DFT results

## zinc-blende BP (F-43m), Ge on P's site, charge -1, no free-carrier scattering, 1e20 defects/cm³
HSE06 (partly with r²SCAN force constants) + T-matrix and Boltzmann transport results
remark: the same calculation in r2SCAN missed its lab check on dopants that give free carriers
LTC at 300 K with a 20 nm boundary MFP: 28.4 W/(m K)
LTC at 300 K with a 100 nm boundary MFP: 64.5 W/(m K)
LTC at 300 K with a 1000 nm boundary MFP: 116 W/(m K)

## gaseous MoI3
ωB97M(2)//PBE0-D3(BJ) results
quartet → BS doublet spin-state energy ΔE: 66.8 kJ mol⁻¹

## Ti(HCl)(NH2)CpCl2 adsorbed on N/Ti-terminated TiN(100)
rev-vdW-DF2 results
remark: this method missed its lab check; some starts fell apart, so it may be short-lived
formation energy relative to Ti(s), CH4(g), HCl(g), NH3(g) and H2(g): -0.52 eV

## 4H-SiC (P63mc), N on C's site next to interstitial N, 4H polytype, charge +1, spin 1/2, on the quasi-cubic site of C, about Cs symmetry, nucleus: C with 4 Si at 1.85 to 1.89 Å, 2.77 Å from the atom with the most spin, mean of 2 alike
HSE results
¹³C Fermi contact term a: 16.0 MHz
dipolar ¹³C hyperfine coupling constant T (A∥ = a_iso + 2T): 2.69 MHz
spin density integrated over the atom's Voronoi cell: 0.025 electrons
local s-channel spin population (PAW-sphere projection): 0.003 electrons
local p-channel spin population (PAW-sphere projection): 0.012 electrons

## nitrogen substituting for oxygen in amorphous InGaZnO4 with a low density of 5.24 g/cm³, O site, originally CN = 4 with r(Zn–O) = 2.02, 2.04 Å and r(In–O) = 2.22, 2.23 Å
HSE results
remark: a learned potential made the glass; not checked against measurements, and a related check on crystals missed; a single hole may be bound too weakly; one site in one model; includes a lasting rearrangement of the glass
effective two-electron correlation energy (U_eff): -0.38 eV

## interstitial N in a stack of monoclinic HfO2(010) between TiN(001) electrodes with 7.5 more O per nm², in the electrode's outer plane at interface 1, 9.4×10¹³ per cm²
GGA-PBEsol results
remark: one site in one model
charge state of the N atom by Bader charge partitioning: -0.92 e

## the aqueous equilibrium [MoO(OH)4]⁻ + HF ⇌ [MoOF(OH)3]⁻ + H2O
PBE0-D3(BJ)/SMD//B3LYP-D4 with no outer waters results
remark: not checked against measurements, and ωB97M-V/SMD's mean absolute error on binding constants is 8.1 log units
base-10 logarithm of the equilibrium constant at 25 °C: 8.0

## the reaction Mo((CH3)3CN)* → Mo* + (CH3)3CN* on Mo(110)
harmonic transition-state theory on rev-vdW-DF2 results
remark: this method missed its lab check on barriers; the saddle has no imaginary mode on a rigid slab; the barrier may be far too high, as the path may not begin at the reactant's lowest pose
base-10 logarithm of the per-site reverse rate constant in s⁻¹ at 300 °C and unit coverages: 6.1

## reaction RhCl(CO)2* + AlH2* → Rh(CO)2* + AlH2Cl* on the Al/Rh-terminated RhAl(110) surface
harmonic transition-state theory on r²SCAN+rVV10//rev-vdW-DF2 results
remark: the same calculation in rev-vdW-DF2 missed its lab check on barriers; the saddle is only one stage's, and another may be higher; DFT didn't follow the whole path; the saddle is mainly another motion than the bond's breaking
200 °C forward rate constant per site at unit coverages, log10(k/s⁻¹): 6.9
300 °C forward rate constant per site at unit coverages, log10(k/s⁻¹): 8.0
400 °C forward rate constant per site at unit coverages, log10(k/s⁻¹): 8.7
base-10 logarithm of the per-site reverse rate constant in s⁻¹ at 300 °C and unit coverages: -5.4

## porous carbon-doped oxide (SiCOH) with a methyl-to-silicon ratio of 2:3 (Si27C18O45H54 supercell), reaction Si-O + NH3 → Si-NH2 + H-O of one molecule with one Si-O bond, single site chosen for low product energy, bond length: 1.63 Å, attacked Si coordination: 3 O + 1 C, leaving O coordination: 2 Si, bond angle at that O: 138°
PBE0-D3(BJ) on r²SCAN+rVV10 geometries results
remark: the glass is a bond-switching model
calculated Γ-point band gap of the cell before the molecule is introduced: 7.82 eV
calculated band gap E_g of the simulation cell (Γ point, pre-reactive complex): 6.89 eV
calculated transition-state band gap at Γ: 6.87 eV
calculated supercell band gap at Γ in the product state: 7.40 eV

## monoclinic Rh2Al9 (P2_1/c)
rev-vdW-DF2 results
ΔH_f: -0.5 eV per atom

## alpha-Al2O3 (R-3c), Se on O's site, net spin 0 μB at charge +4 and 1 μB at charge +3
HSE results
remark: it has rearranged away from the named sites; one charge is never the lowest (negative U); an unsure charge correction
transition level (4+/3+) above E_v: 3.25 eV
transition level (4+/3+) below E_c: 4.87 eV

## H atom elimination from SiHF upon gas-phase electron capture to leave the SiF⁻ anion
r²SCAN-D4//ωB97X-D3(BJ) results
remark: not checked against measurements
thermochemical threshold E_th(0 K): 1.99 eV

## NH2/NH-terminated amorphous Si3N4 (4.3 NH2/nm², 4.3 NH/nm²), reaction [C5H9O2]* + HfCp(NMe2)3 → NMe2* + [C5H9O2]Hf(C5H5)(NMe2)2 (HfCp(NMe2)3 = (cyclopentadienyl)tris(dimethylamido)hafnium) at a full inhibitor layer of pivalic acid (bound by tBuCOOH + NH2* → C5H9O2* + NH3; 3.4 per nm²), lateral cell area 1.16 nm², under 10 Pa of gas
transition-state theory on rev-vdW-DF2//r²SCAN+rVV10 results
remark: not checked against measurements; from a constrained structure, not a true saddle; its edge-sharing tetrahedra may be unusually reactive; one patch of a glass that a learned potential made; other bonds change too; the final products' energy is unknown; the slab has a lower form; with estimated vibrations
log10 of the site-normalised net rate (s⁻¹) at 150 °C, parallel reactions not considered: -76.9
log10 of the site-normalised net rate (s⁻¹) at 250 °C, parallel reactions not considered: -63.0
log10 of the site-normalised net rate (s⁻¹) at 350 °C, parallel reactions not considered: -53.6

## transition state of the gas-phase reaction Si(CH3)2(N(CH3)2)2 + Si(OH)(OSiH3)3 → Si(CH3)2(N(CH3)2)(OSi(OSiH3)3) + HN(CH3)2, singlet path; second reactant: a molecular model of a lone silanol; surface modeled: silica
ωB97X-D3(BJ) results
imag. freq. (abs. value): 88 1/cm
total Hirshfeld charge of the reactant 1 fragment: 0.40 e

## Cu (111), bare, reaction C4H9S* + H2 → BuSH + H* at a full inhibitor layer of butanethiol (bound by BuSH → C4H9S* + ½ H2; 6.1 per nm²), lateral cell area 1.48 nm², under 10 Pa of gas
transition-state theory on optB88-vdW//r²SCAN+rVV10 results
remark: r2SCAN+rVV10 missed its lab check on layers' densities and losses
Arrhenius activation energy for product desorption into the gas phase at 250 °C: 0.86 eV
decadic logarithm of the rate constant for release of the gaseous product from the surface in s⁻¹ at 250 °C: 9.7